Computed values

Co (Fm$\bar{3}$m), foreign Cu atom on the (111) crystal face, (332) vicinal, no reconstruction, step B (close-packed, triangular microfacet), 11.3 Å terraces, 1 Cu/7.3 Å of step by r2SCAN+rVV10 on rescaled PBEsol geometries (remark: this method missed its lab check) -> energy gain on moving from the preferred terrace site to the preferred step site (positive if more stable at the step) 0.34 eV, ΔE$_{step}$ per unit step length (Cu, terrace → step) -45 meV/Å, log10 enrichment factor of the preferred step site over the preferred terrace site from dilute-limit Boltzmann statistics at 25 °C 5.7, log10 enrichment factor of the preferred step site over the preferred terrace site from dilute-limit Boltzmann statistics at 200 °C 3.6, log10 enrichment factor of the preferred step site over the preferred terrace site from dilute-limit Boltzmann statistics at 400 °C 2.5
Cu (Fm$\bar{3}$m), adsorbed Br* on the (111) facet, (332) vicinal, no reconstruction, step B (close-packed, triangular microfacet), 11.7 Å terraces, 1 Br/7.6 Å of step by RPBE on rescaled PBEsol geometries (remark: the same calculation in r2SCAN+rVV10 missed its lab check) -> energy gain on moving from the preferred terrace site to the preferred step site (positive if more stable at the step) 0.30 eV, ΔE$_{step}$ per unit step length (Br, terrace → step) -39 meV/Å, log10 enrichment factor of the preferred step site over the preferred terrace site from dilute-limit Boltzmann statistics at 25 °C 5.1, log10 enrichment factor of the preferred step site over the preferred terrace site from dilute-limit Boltzmann statistics at 200 °C 3.2, log10 enrichment factor of the preferred step site over the preferred terrace site from dilute-limit Boltzmann statistics at 400 °C 2.3